crystal	space group	system	theory	enthalpy of formation [eV/atom]
HgZnBeTe₃	C222₁	-	r²SCAN+rVV10	-0.37
Cs₁₅AgPd₈I₁₆Cl₃₂	C2	-	HSEsol	-1.19
LaCu₄P₂	R3̄m	-	LDA	-0.56
Cr₁₈Si₅O₃₃(CH₃)₅(BO₃)	P3	-	r²SCAN+U+rVV10	-1.90
KMo4O6	P4/mbm	-	PBEsol	-1.85
Zr₃Pt₂CuInSn₂	Imm2	-	r2SCAN	-0.87
YTeBr	Pnma	-	r²SCAN+rVV10	-1.83
CaBi₂Te₄	R3̄m	non-spin-polarized	r²SCAN+rVV10	-0.72
NaCeZr₂N₄	R3̄m	-	PBEsol	-1.45
NaSr₄SiS₄	C2	-	r²SCANh	-1.97
BaAsO₃	P2₁/c	-	r2SCAN	-2.15
Ti3SnO8	P-4m2	-	r2SCAN	-2.92
Mo₂Au₂CO₂	P3̄m1	-	r2SCAN	-0.90
Cd2Mn3O8	C2/m	-	r²SCAN+U	-1.76
In(SeO₄)(OH)	P2₁/c	-	HSE06+D3	-1.09
Ir₆Pt₂B₈IBr₂	P1̄	-	r2SCAN	-0.26